Compound & System & Theory & Remark & O K-edge absorption onset at a cross section of 0.25 Mb [eV] & Spectral centroid Ec of the oxygen K-edge absorption in the range 528 to 548 eV [eV] & O K-edge NEXAFS peak position (1st of 2) [eV] & Absorption peak position E_peak at the O K edge (peak 2 of 2) [eV] \\
\hline
low-density a-InGaZnO4 model with ρ = 5.53 g·cm⁻³ & O atom (of a hydroxyl; neighbours In at 2.10 Å (which has 5 O), In at 2.10 Å (6 O); H at 0.990 Å; 0.99 Å from the defect) at interstitial H (charge +1; as a hydroxyl; nearest metals Ga at 2.5 Å, In at 2.7 Å, In at 2.7 Å, In at 2.8 Å and Zn at 3.1 Å), spectrum broadened by 1 eV, photon energies calibrated using the experimental ZnO peak & LAK with a full core hole on r2SCAN geometries & such values missed their lab check; a learned potential made the glass & 533.13 & 539.51 & 534.4 & 539.1 \\